compound, space group, case, functional, remark, result
Ga3Al3P4As2, Pmm2, -, DFT (PBEsol), doubtful, static permittivity 12.1
Mg4PdTl, I422, -, DFT (PBEsol), -, volume 21.0 Å³/atom
SrGeP2, I-42d, -, r²SCAN-L, -, volume 24.2 Å³/atom
Nb2Co3Al, Cmmm, -, DFT (PBEsol), -, lowest optical phonon at the zone centre (negative if imaginary) 40.65 cm⁻¹
Be3Zn3S5Se, P3m1, -, DFT (PBEsol), -, lowest optical phonon at the zone centre (negative if imaginary) 46.13 cm⁻¹; mean electronic relative permittivity 5.907; long-wavelength refractive index (mean over directions) 2.430; birefringence (extraordinary less ordinary index) 0.037
Sn4CdTe5, I4/m, -, DFT (PBEsol), -, density 6.741 g/cm³; mean distance to the nearest neighbour 3.068 Å; lattice constant a 9.837 Å; lattice constant c 6.238 Å; mean distance from the Cd site to its 5 nearest neighbours 3.052 Å
Ta2W5, R-3m, -, HSE06 hybrid DFT, -, energy of formation -0.11 eV/atom
Sc2ZnO4, R3m, at p = 12 GPa, r2SCAN meta-GGA, -, lattice constant a 3.314 Å; lattice constant c 25.30 Å; density 4.541 g/cm³; mean distance to the nearest neighbour 1.970 Å; shortest distance from O to its first shell of neighbours 1.913 Å; longest distance from O to its first shell of neighbours 2.143 Å
PbRhCl6, R-3m, -, r2SCAN meta-GGA, -, energy of formation -0.90 eV/atom
HfZr2SiO8, P-42m, -, r²SCAN+D3(BJ)-ATM, -, mean electron mass 2.30 m_e
Hf4ZnAlN2, P-6m2, -, DFT (PBEsol), -, density of states within about 0.2 eV of the Fermi level 0.301 states/eV per atom; shear modulus (Hill average) 106.0 GPa; Young's modulus (Hill average) 260.6 GPa; elastic constant C11 305.7 GPa; elastic constant C12 82.84 GPa; elastic constant C13 102.6 GPa
Ti3Mg2, R-3m, -, vdW-DF-C09, -, energy of formation 0.27 eV/atom
Ba2NI, R-3m, -, DFT (PBEsol), without LO-TO splitting, top optical phonon 332 cm-1
Pt8Ag, I4/mmm, -, rev-vdW-DF2, doubtful: it includes the strain energy of another functional's geometry, energy of formation 0.03 eV/atom
SrNiAuZn2, Cmcm, -, r2SCAN meta-GGA, doubtful, energy of mixing from SrAu2Zn2 and SrNi2Zn2 in the I4/mmm structure -15.01 meV/atom
PSeCl, P21/m, -, DFT-LDA, -, energy of formation -0.40 eV/atom